Simulation summary

r²SCAN predicts that Al4NP2Sb (P-4m2) (+1.6% biaxial strain in the (110) plane, other dimensions held) has a lowest optical phonon at the zone centre (negative if imaginary) of 76.01 cm⁻¹.
PET-MAD-S 1.6 (machine-learned potential) predicts that Pb₂BiInS₅ (Cmc2₁, orthorhombic) (in the unit cell of Ba₂BiInS₅) has a lowest optical phonon at the zone centre (negative if imaginary) of -33.96 cm⁻¹.